When a sheet of BiGaCS in R3m (3 layers) is calculated with PBE+D3(BJ), the mean nearest-neighbor separation is 2.138 angstrom, the thickness excluding van der Waals radii is 20.04 angstrom and the average layer spacing d_avg is 7.986 angstrom.

When the Al4P2AsSb(010) surface in Cm (6.1 Å thick layer) is calculated with GGA-PBE, the mean nearest-neighbor separation is 2.412 angstrom, the film thickness (nucleus to nucleus) is 4.946 angstrom and the shortest nearest-neighbor distance is 2.332 angstrom.